Cl₂MgPdS₂ in P3̄m1 by optB86b-vdW → density 3.53 g/cm³, energy above competing phases 49 meV/atom
bismuth phosphate (BiPO₄) in C2 by GGA-PBEsol → density 6.38 g/cm³ [experiment: BiPO4 (P21/m): density = 6.323 g/cm³]
Hf₈O₃₂Si₇Ti in I4̄2m by r2SCAN+rVV10 → density 6.95 g/cm³, energy above competing phases 19 meV/atom, cohesive energy 7.32 eV/atom
BeCl₄Ra in I4₁/a by r2SCAN+rVV10 → density 3.95 g/cm³, energy above competing phases 18 meV/atom, cohesive energy 4.13 eV/atom
Ge₂Na₂NiRh in P4̄m2 by r²SCAN → density 5.23 g/cm³, cohesive energy 3.69 eV/atom, states at Fermi level 0.397 per eV per atom
2H-NaS₂Ta by r²SCAN → density 6.30 g/cm³, energy above competing phases -35 meV/atom, cohesive energy 5.11 eV/atom
CsHgScSe₃ in P2₁/m by r2SCAN+rVV10 → density 5.71 g/cm³, energy above competing phases 53 meV/atom, cohesive energy 3.60 eV/atom
Lu2CdIn4Sn in I4/mmm by r2SCAN+rVV10 → density 9.32 g/cm³, energy above competing phases 24 meV/atom, cohesive energy 3.48 eV/atom, states at Fermi level 0.36 per eV per atom
Nd2W2O7(TeO3)2 in P-1 by r²SCAN → density 7.00 g/cm³, energy above competing phases -15 meV/atom
KLaS2 in R-3m by r²SCAN → density 3.45 g/cm³, energy above competing phases -127 meV/atom, cohesive energy 4.87 eV/atom
Cd₆Tm₂Zn in P1̄ by r²SCAN → density 9.26 g/cm³, energy above competing phases 32 meV/atom, states at Fermi level 0.31 per eV per atom
KScO2 in P63/mmc by r2SCAN+rVV10 → density 3.57 g/cm³, energy above competing phases -126 meV/atom, cohesive energy 5.80 eV/atom [experiment: KScO2 (α-NaFeO2 type, R-3m): density = 3.46 g/cm³ (powder)]
Na5H3O in Cm by rev-vdW-DF2 → density 1.46 g/cm³
Be₂Fe₂LuMn in Cmmm by GGA-PBE → density 7.89 g/cm³, energy above competing phases 109 meV/atom, cohesive energy 4.32 eV/atom, states at Fermi level 0.79 per eV per atom
Tl3WO3F3 in R3 by r²SCAN → density 8.11 g/cm³, energy above competing phases -12 meV/atom, cohesive energy 4.62 eV/atom
Y(CO₃)(OH) in Amm2 by r²SCAN → density 3.02 g/cm³, cohesive energy 5.91 eV/atom
Sc2TcZn in Fm-3m by r²SCAN → density 6.03 g/cm³, energy above competing phases 40 meV/atom, cohesive energy 4.26 eV/atom, states at Fermi level 0.80 per eV per atom
BaO₃Ta in Pm3̄m by r2SCAN+rVV10 → density 8.95 g/cm³, energy above competing phases 30 meV/atom, cohesive energy 7.04 eV/atom, states at Fermi level 0.23 per eV per atom
NaPtGe in Pnma by r²SCAN → density 8.84 g/cm³, energy above competing phases -2 meV/atom, cohesive energy 4.07 eV/atom, states at Fermi level 0.29 per eV per atom
AlTi4N3 in P63/mmc by GGA-PBEsol → density 4.89 g/cm³, states at Fermi level 0.15 per eV per atom [experiment: density = 4.76 g/cm³ (theoretical density from lattice parameters)]
CrHP₂ in R3̄m by r2SCAN+rVV10 → density 3.65 g/cm³, energy above competing phases 142 meV/atom, cohesive energy 3.49 eV/atom
Be₂F₈K₃Na in P3̄m1 by r²SCAN → density 2.68 g/cm³, energy above competing phases -3 meV/atom, cohesive energy 4.61 eV/atom
RhPt4SnP in P4/mmm by GGA-PBEsol → density 15.96 g/cm³, states at Fermi level 0.14 per eV per atom
As₂KNa₅ in R3̄m by r²SCAN → density 2.69 g/cm³, energy above competing phases 33 meV/atom, cohesive energy 2.01 eV/atom
BaLi₂Se₄Sn in I4̄2m by r²SCAN → density 4.45 g/cm³, energy above competing phases -34 meV/atom, cohesive energy 3.69 eV/atom
Cl₄InTl₃ in R3̄m by r2SCAN+rVV10 → density 6.64 g/cm³, energy above competing phases 25 meV/atom, cohesive energy 3.02 eV/atom
Cl₂PbTe₂Tl in Cmcm by r2SCAN+rVV10 → density 6.75 g/cm³, energy above competing phases 65 meV/atom, cohesive energy 2.97 eV/atom, states at Fermi level 0.16 per eV per atom
InRuY₂ in Fm3̄m by r²SCAN → density 7.16 g/cm³, cohesive energy 4.64 eV/atom, states at Fermi level 0.524 per eV per atom
KO₃Sn₂Tl in Cm by r²SCAN → density 5.73 g/cm³, cohesive energy 3.89 eV/atom
B₂UW in Pnma by r²SCAN → density 14.17 g/cm³, energy above competing phases 106 meV/atom, cohesive energy 6.80 eV/atom, states at Fermi level 0.69 per eV per atom
NaVO3 in R-3 by r²SCAN → density 3.58 g/cm³, energy above competing phases 48 meV/atom, cohesive energy 5.31 eV/atom [experiment: NaVO3 (β, metamunirite, Pnma): density = 2.92 g/cm³ (calculated from unit cell, X-ray)]
WN in Pm-3m by r²SCAN → density 14.29 g/cm³, energy above competing phases -14 meV/atom, cohesive energy 6.86 eV/atom, states at Fermi level 0.26 per eV per atom [experiment: WN (phase not stated): density = 15940 kg/m³]